crystal & case & functional & remark & q$_{Bader}$(attacked Ta) [e] & Bader charge of the leaving oxygen [e] & Bader charge on the F atom of the molecule [e] & Bader charge on the transferred H atom [e] \\
\hline
Ta$_{2}$O$_{5}$ in non-crystalline form & reaction Ta-O + HF → Ta-F + H-O of one molecule with one Ta-O bond, product state for one 2.06 Å Ta–O bond chosen for a low-energy transition state, attacked Ta bonded to 5 O, leaving O bonded to 2 Ta with a bond angle of 139° & r²SCAN+rVV10 & a learned potential made the glass; other bonds change too; the attacked bond doesn't fully break & 2.91 & -1.26 & -0.75 & 0.68 \\